{"formula": "unimolecular decomposition of Si₃H₈(g) to SiH(SiH₃)₂(g) and H(g)", "xc": "PBE0-D3(BJ)//ωB97X-D3(BJ)", "remark": "not checked against measurements", "bond strength (BDE, 0 K) [eV]": 3.48}